Computed values

Crystal, Symmetry, System, Functional, Remark, Computed band gap [eV]
V5WFe4, "P4/mmm, #123", -, r2SCAN, doubtful, 0.00
TiVS2, "P-31m, #162", -, LDA, -, 0.00
Sc6O6SeS2, "P-31m, #162", -, r2SCAN50, -, 5.62
C4Br2F6Te, "C2/c, #15", under 6 GPa pressure, CAM-B3LYP+SOC, -, 5.97